Computed values

Compound, Symmetry, System, experiment, Functional, Remark, Surface energy [J/m2]
LiInO2, I41/amd, "(100) surface, 10.8 Å film", -, PBE+rVV10L, doubtful: it includes the strain energy of another functional's geometry, 0.83
Mg5Au, R32, "(10-10) surface, 4.6 Å film", -, r²SCAN, doubtful: it includes the strain energy of another functional's geometry, 0.86
TiNbCu2(100) slab, P2/m, thickness t = 4.8 Å, -, GGA-PBEsol, -, 2.35
hcp Mg, P63/mmc, "(10-10) surface, 5.5 Å film", Mg (P63/mmc): mean surface energy 0.79 J/m², GGA-PBEsol, -, 0.68
AgInBi(010) slab, Imm2, thickness t = 10.6 Å, -, r²SCAN, doubtful: it includes the strain energy of another functional's geometry, 0.45
GaAlNAs, P3m1, "(11-20) surface, 3.6 Å film", -, GGA-PBE, -, 0.07
palladium(001) slab, -, thickness t = 7.8 Å, "Pd (fcc, Fm-3m): mean surface energy 2.1 J/m²", r²SCAN+SOC, -, 1.75
orthorhombic tantalum(V) nitride(001) slab, -, thickness t = 5.2 Å, -, GGA-PBE, -, 1.78